Simulation summary

At the HSE06 level, Ba4N2FCl (R-3m) shows a B$_{0}$ of 46 GPa.

According to r2SCAN, intermetallic Sc$_{3}$Au$_{2}$Rh (P4/mmm) has a cell volume per atom of 18.4 Å³/atom.